Simulation summary

1. Ni in place of one Mo atom 2.5 Å below the Mo(111) surface: rev-vdW-DF2 Ni height above the topmost atoms of the clean surface -2.58 Å, off-site displacement of Ni 0.13 Å, shortest Ni–Mo distance 2.56 Å, Bader charge on Ni -0.39 e, Δr_max (host atoms) 0.05 Å